First-principles data

gas-phase reaction Zr(NMe2)4(SMe2) → Zr(NMe2)4 + Me2S | PBE0-D3(BJ) | interatomic distance from zirconium to the sulfur atom of the leaving ligand in the reactant: 2.950 angstrom | Σ(Wiberg-Mayer bond orders) to the leaving ligand: 0.22 | relaxed force constant (1/compliance constant) of the scissile bond: 29 N/m | atoms-in-molecules (AIM) charge on the leaving ligand in the reactant: 0.04 e | electronic dissociation energy to unrelaxed fragments: 71 kJ/mol